Relaxed structures from a DFT study of Ga on Hf's site next to N on O's site in HfZrO4 (Pc); polar orthorhombic phase, Hf and Zr in alternate (001) planes, at a 3-fold site of O

They can include metastable forms, forms that only their symmetry keeps from distorting, and reference structures, such as a clean host or a free molecule. Many lattices were held, and may come from another functional. Learned potentials proposed many of the starting structures, and made any amorphous part.

A supercell with the defect (1 Ga, 15 Hf, 1 N, 63 O and 16 Zr atoms, charge +1, net moment 1 μB), relaxed in r2SCAN:
96
Lattice="10.5309 0 -0.0159 -0.0154 5.0511 10.1562 5.2654 -10.1022 -0.008" pbc="T T T"
Hf 10.716 -8.934 -0.004
Hf 13.357 -6.208 -0.003
Hf 10.722 -3.879 -0.008
Hf 8.073 -1.168 -0.009
O 6.69 -5.238 1.23
O 9.317 -4.868 1.249
O 1.412 -0.215 1.244
O 9.325 0.195 1.245
O 11.965 -5.257 1.277
O 4.063 -4.834 1.262
O 6.68 -0.198 1.26
O 4.044 0.18 1.255
O 6.003 -7.942 1.732
O 11.224 -7.941 1.821
O 8.59 -7.233 1.793
O 13.924 -7.226 1.841
O 5.961 -2.882 1.782
O 11.226 -2.913 1.844
O 3.312 -2.168 1.83
O 8.59 -2.154 1.812
Zr 5.2 -6.216 2.441
Zr 10.36 -6.236 2.515
Zr 13.014 -3.886 2.546
Zr 7.739 -3.847 2.517
Zr 5.108 -1.196 2.53
Zr 10.371 -1.176 2.521
Zr 2.481 1.123 2.465
Zr 7.753 1.178 2.52
O 6.502 -5.196 3.787
O 11.711 -5.234 3.835
O 3.876 -5.12 3.839
O 9.138 -4.811 3.809
O 1.255 -0.196 3.812
O 6.462 -0.173 3.819
O 3.842 0.204 3.81
O 9.085 0.153 3.796
O 7.028 -7.718 4.247
N 5.64 -7.677 4.297
O 9.735 -7.254 4.342
O 4.512 -2.244 4.324
O 12.525 -7.889 4.351
O 7.163 -2.858 4.353
O 12.472 -2.904 4.388
O 9.821 -2.15 4.383
Hf 8.125 -6.099 5.097
Hf 5.423 -3.898 5.08
Hf 10.692 -3.824 5.07
Hf 2.81 -1.165 5.065
Hf 8.031 -1.179 5.07
Ga 10.612 0.727 5.145
Hf 5.436 1.184 5.068
Hf 13.184 -6.152 5.155
O 6.661 -5.241 6.324
O 9.305 -4.832 6.333
O 14.537 -4.842 6.32
O 6.67 -0.17 6.332
O 11.911 -0.211 6.309
O 4.047 0.202 6.315
O 9.293 0.15 6.334
O 11.903 -5.203 6.365
O 5.975 2.211 6.847
O 8.62 2.864 6.798
O 5.925 -2.884 6.872
O 11.203 -2.886 6.912
O 8.559 -2.163 6.899
O 3.298 -2.129 6.901
O 3.32 2.9 6.867
O 11.229 2.146 7.051
Zr 15.633 -6.268 7.602
Zr 10.349 -6.227 7.631
Zr 7.714 -3.855 7.624
Zr 13.008 -3.825 7.637
Zr 5.094 -1.168 7.612
Zr 10.361 -1.196 7.639
Zr 2.433 1.202 7.612
Zr 7.745 1.184 7.596
O 6.487 -5.256 8.885
O 11.747 -5.23 8.891
O 9.111 -4.859 8.887
O 14.373 -4.87 8.879
O 6.491 -0.183 8.877
O 11.763 -0.211 8.901
O 3.86 0.193 8.893
O 9.117 0.191 8.886
O 7.159 -2.863 9.418
O 4.528 -2.19 9.434
O 7.163 2.204 9.402
O 4.533 2.867 9.431
O 12.442 -2.86 9.472
O 9.799 -2.194 9.45
O 1.93 2.154 9.509
O 9.795 2.861 9.462
Hf 5.418 -3.892 10.12
Hf 8.07 -1.182 10.133
Hf 5.43 1.179 10.12
Hf 2.793 3.86 10.147

A supercell with the defect (1 Ga, 15 Hf, 1 N, 63 O and 16 Zr atoms, charge +1, net moment 1 μB), relaxed in HSE06:
96
Lattice="10.5309 0 -0.0159 -0.0154 5.0511 10.1562 5.2654 -10.1022 -0.008" pbc="T T T"
Hf 10.714 -8.927 0.006
Hf 8.084 -6.239 -0.013
Hf 13.355 -6.212 0.006
Hf 10.719 -3.872 0.004
Hf 2.806 -1.196 -0.001
Hf 8.07 -1.172 -0.001
O 6.698 -5.23 1.241
O 9.334 0.183 1.25
O 11.977 -5.247 1.286
O 9.327 -4.882 1.255
O 4.074 -4.847 1.268
O 1.422 -0.206 1.25
O 6.689 -0.186 1.266
O 4.052 0.169 1.262
O 6.017 -7.929 1.72
O 11.237 -7.924 1.808
O 8.604 -7.254 1.78
O 13.939 -7.244 1.829
O 5.971 -2.868 1.77
O 11.235 -2.901 1.836
O 3.324 -2.185 1.819
O 8.602 -2.173 1.797
Zr 5.201 -6.218 2.446
Zr 10.357 -6.24 2.524
Zr 7.733 -3.842 2.529
Zr 5.102 -1.201 2.54
Zr 10.364 -1.179 2.529
Zr 2.481 1.118 2.468
Zr 7.748 1.179 2.528
Zr 13.01 -3.886 2.555
O 6.484 -5.185 3.791
O 11.698 -5.223 3.84
O 3.859 -5.137 3.838
O 9.122 -4.823 3.812
O 1.243 -0.194 3.814
O 6.445 -0.16 3.821
O 9.068 0.139 3.794
O 3.826 0.189 3.811
O 7.024 -7.711 4.231
O 12.521 -7.877 4.335
N 5.656 -7.688 4.288
O 9.731 -7.262 4.329
O 7.153 -2.843 4.334
O 4.503 -2.256 4.31
O 12.463 -2.896 4.375
O 9.811 -2.162 4.365
Hf 8.128 -6.102 5.111
Hf 5.423 -3.891 5.093
Hf 10.69 -3.818 5.078
Hf 2.807 -1.171 5.074
Hf 8.031 -1.181 5.078
Hf 5.434 1.19 5.079
Hf 13.177 -6.154 5.166
Ga 10.62 0.728 5.154
O 6.676 -5.222 6.33
O 14.547 -4.852 6.324
O 9.316 -4.845 6.338
O 6.684 -0.154 6.339
O 11.925 -0.196 6.318
O 9.31 0.141 6.335
O 4.06 0.192 6.32
O 11.913 -5.19 6.375
O 5.987 2.23 6.833
O 8.63 2.852 6.788
O 5.939 -2.863 6.858
O 11.215 -2.867 6.898
O 8.573 -2.177 6.884
O 3.311 -2.145 6.89
O 3.336 2.888 6.857
O 0.72 2.171 7.061
Zr 15.629 -6.27 7.611
Zr 10.349 -6.227 7.641
Zr 7.712 -3.848 7.633
Zr 13.004 -3.821 7.644
Zr 5.089 -1.166 7.621
Zr 10.36 -1.195 7.648
Zr 2.43 1.212 7.623
Zr 7.743 1.191 7.605
O 6.47 -5.242 8.887
O 11.731 -5.215 8.896
O 9.095 -4.872 8.889
O 14.356 -4.878 8.882
O 6.475 -0.169 8.88
O 11.746 -0.197 8.906
O 3.844 0.183 8.896
O 9.1 0.178 8.886
O 7.149 -2.851 9.402
O 4.518 -2.199 9.419
O 9.788 -2.205 9.433
O 7.152 2.217 9.386
O 4.523 2.855 9.417
O 9.784 2.85 9.445
O 12.43 -2.847 9.454
O 1.92 2.164 9.5
Hf 5.414 -3.886 10.129
Hf 5.427 1.183 10.129

A supercell with the defect (1 Ga, 15 Hf, 1 N, 63 O and 16 Zr atoms, charge +1, net moment 1 μB), relaxed in PBEsol:
96
Lattice="10.5309 0 -0.0159 -0.0154 5.0511 10.1562 5.2654 -10.1022 -0.008" pbc="T T T"
Hf 10.716 -8.934 -0.006
Hf 13.359 -6.208 -0.002
Hf 10.721 -3.879 -0.008
Hf 8.073 -1.17 -0.009
O 6.689 -5.239 1.238
O 1.41 -0.216 1.248
O 11.963 -5.257 1.285
O 9.316 -4.87 1.256
O 4.061 -4.835 1.27
O 6.679 -0.198 1.267
O 4.044 0.178 1.26
O 9.325 0.193 1.252
O 6.009 -7.939 1.728
O 11.228 -7.937 1.817
O 8.597 -7.241 1.788
O 13.929 -7.232 1.838
O 5.964 -2.88 1.78
O 11.23 -2.91 1.841
O 3.317 -2.171 1.827
O 8.595 -2.161 1.809
Zr 5.198 -6.218 2.444
Zr 10.358 -6.237 2.515
Zr 13.011 -3.887 2.544
Zr 7.736 -3.849 2.516
Zr 5.106 -1.196 2.53
Zr 10.369 -1.174 2.522
Zr 2.482 1.116 2.461
Zr 7.749 1.176 2.519
O 6.5 -5.198 3.791
O 11.709 -5.235 3.838
O 3.875 -5.121 3.843
O 9.139 -4.807 3.811
O 1.259 -0.198 3.812
O 6.459 -0.175 3.823
O 9.076 0.149 3.794
O 3.842 0.205 3.812
O 7.033 -7.713 4.228
O 12.523 -7.891 4.346
N 5.658 -7.678 4.286
O 9.734 -7.25 4.337
O 7.162 -2.862 4.346
O 4.513 -2.241 4.318
O 12.475 -2.906 4.381
O 9.821 -2.147 4.377
Hf 8.128 -6.093 5.097
Hf 5.421 -3.898 5.078
Hf 10.694 -3.821 5.069
Hf 2.81 -1.164 5.063
Hf 8.029 -1.181 5.068
Ga 10.608 0.739 5.147
Hf 5.437 1.186 5.068
Hf 13.181 -6.152 5.158
O 6.662 -5.237 6.332
O 9.305 -4.83 6.341
O 14.536 -4.843 6.327
O 6.669 -0.168 6.34
O 11.911 -0.208 6.317
O 4.047 0.202 6.321
O 9.291 0.153 6.339
O 11.901 -5.199 6.375
O 5.978 2.216 6.844
O 8.62 2.862 6.8
O 5.929 -2.879 6.867
O 11.207 -2.88 6.908
O 8.563 -2.164 6.896
O 3.301 -2.133 6.898
O 3.324 2.896 6.863
O 0.705 2.157 7.066
Zr 15.628 -6.261 7.602
Zr 10.344 -6.226 7.63
Zr 7.711 -3.855 7.622
Zr 13.004 -3.825 7.638
Zr 5.091 -1.167 7.61
Zr 10.358 -1.193 7.635
Zr 2.43 1.201 7.613
Zr 7.74 1.183 7.598
O 6.483 -5.256 8.887
O 11.744 -5.231 8.895
O 9.107 -4.86 8.89
O 14.369 -4.87 8.882
O 6.488 -0.185 8.881
O 11.759 -0.212 8.904
O 3.857 0.193 8.896
O 9.114 0.191 8.889
O 7.158 -2.866 9.413
O 4.527 -2.189 9.427
O 9.798 -2.193 9.441
O 7.161 2.201 9.399
O 4.532 2.866 9.425
O 12.442 -2.863 9.467
O 1.93 2.15 9.504
O 9.794 2.863 9.455
Hf 5.417 -3.893 10.119
Hf 8.072 -1.184 10.132
Hf 5.429 1.177 10.12
Hf 2.793 3.859 10.144

A supercell with the defect (1 Ga, 15 Hf, 1 N, 63 O and 16 Zr atoms, charge +1, net moment 1 μB), relaxed in RPBE:
96
Lattice="10.5309 0 -0.0159 -0.0154 5.0511 10.1562 5.2654 -10.1022 -0.008" pbc="T T T"
Hf 10.719 -8.937 -0.017
Hf 13.36 -6.208 -0.013
O 6.679 -5.246 1.225
O 9.304 -4.855 1.245
O 1.397 -0.229 1.239
O 4.031 0.192 1.249
O 9.312 0.209 1.241
O 11.951 -5.27 1.272
O 4.05 -4.823 1.262
O 6.666 -0.21 1.255
O 5.993 -7.953 1.742
O 11.214 -7.953 1.84
O 8.577 -7.222 1.814
O 5.95 -2.892 1.802
O 8.58 -2.141 1.835
O 13.913 -7.215 1.863
O 11.217 -2.925 1.864
O 3.301 -2.158 1.851
Zr 5.197 -6.22 2.436
Zr 10.356 -6.235 2.502
Zr 13.012 -3.893 2.536
Zr 7.738 -3.85 2.504
Zr 5.103 -1.192 2.519
Zr 10.371 -1.172 2.513
Zr 2.475 1.118 2.455
Zr 7.752 1.174 2.509
O 11.724 -5.253 3.822
O 6.515 -5.208 3.776
O 3.893 -5.107 3.835
O 9.153 -4.793 3.796
O 1.268 -0.203 3.799
O 6.471 -0.19 3.809
O 3.85 0.228 3.802
O 9.09 0.164 3.785
N 5.633 -7.655 4.304
O 7.025 -7.728 4.265
O 4.535 -2.217 4.338
O 12.546 -7.914 4.367
O 9.75 -7.234 4.355
O 7.185 -2.885 4.372
O 12.499 -2.928 4.402
O 9.844 -2.127 4.402
Hf 13.194 -6.16 5.143
Hf 8.127 -6.088 5.083
Hf 5.421 -3.899 5.068
Hf 10.699 -3.826 5.059
Hf 2.809 -1.161 5.054
Hf 8.031 -1.181 5.06
Ga 10.596 0.746 5.14
Hf 5.439 1.185 5.056
O 6.646 -5.256 6.321
O 9.294 -4.815 6.331
O 14.528 -4.836 6.317
O 6.652 -0.185 6.328
O 11.898 -0.221 6.305
O 4.031 0.216 6.311
O 9.272 0.164 6.336
O 11.894 -5.219 6.358
O 8.615 2.869 6.815
O 5.913 -2.897 6.892
O 11.194 -2.9 6.931
O 3.287 -2.118 6.918
O 8.548 -2.149 6.923
O 5.963 2.197 6.868
O 3.307 2.909 6.88
O 11.212 2.129 7.069
Zr 15.633 -6.266 7.594
Zr 10.345 -6.225 7.62
Zr 7.71 -3.858 7.613
Zr 13.007 -3.831 7.623
Zr 5.091 -1.164 7.599
Zr 10.359 -1.192 7.627
Zr 2.433 1.196 7.601
Zr 7.738 1.178 7.588
O 6.5 -5.273 8.874
O 11.76 -5.247 8.878
O 14.385 -4.859 8.866
O 9.123 -4.844 8.877
O 6.502 -0.201 8.867
O 11.776 -0.229 8.889
O 3.871 0.209 8.882
O 9.129 0.207 8.878
O 7.181 -2.888 9.433
O 4.55 -2.168 9.447
O 7.183 2.182 9.418
O 4.553 2.887 9.444
O 12.466 -2.885 9.487
O 9.823 -2.171 9.466
O 1.952 2.131 9.52
O 9.816 2.884 9.481
Hf 5.419 -3.895 10.107
Hf 8.072 -1.182 10.123
Hf 5.431 1.175 10.112
Hf 10.708 1.169 10.137
Hf 2.794 3.861 10.136
Hf 8.059 3.884 10.139
